DFT results

According to rev-vdW-DF2, the O in-diffusion saddle point at the (10-10)-oriented Ru surface (the most weakly bound atom of an adsorbed layer of 14.4 O atoms/nm² (10 per cell), with the others left on the surface, between its most stable site up to 2.15 Å deep and that 2.15 to 4.3 Å deep) has a Δr_max of the host atoms (due to all O in the cell) of 0.63 Å and a substrate distortion energy E_dist per cell from all oxygen atoms combined of 3.73 eV.

According to rev-vdW-DF2, atomic O on the Si-terminated MnP-type RhSi(011) surface (axes b < a < c, the most weakly bound atom of an adsorbed layer of 10.1 O atoms/nm² (8 per cell), with the others left on the surface, most stable site) (remark: the layer reconstructs the surface, and other reconstructions may be lower; metastable, as a structure with a displaced host atom lies over 1 eV lower) has a Δr_max of the host atoms (due to all O in the cell) of 2.18 Å and a substrate distortion energy E_dist per cell from all oxygen atoms combined of 7.89 eV.

At the rev-vdW-DF2 level, subsurface interstitial F in stepped Rh(211) (the most weakly bound atom of an adsorbed layer of 5.6 F atoms/nm² (4 per cell), with the others left on the surface, most stable site 2.15 to 4.3 Å deep) shows a Δr_max of the host atoms (due to all F in the cell) of 0.71 Å and a substrate distortion energy E_dist per cell from all fluorine atoms combined of 2.91 eV.

According to rev-vdW-DF2, atomic S on the Ni/Si-terminated NiSi(010) surface (axes b < a < c, 1.7 S atoms/nm², most stable site) has a largest atomic displacement in the host lattice of 0.11 Å and an elastic strain energy stored in the host lattice of 0.10 eV.